Computed values

According to r²SCAN, crystalline silicon incorporating 3 C, 1 O and 1 H as extra atoms (total charge −1, structure no. 714855) has an energy from the start of -2.58 eV.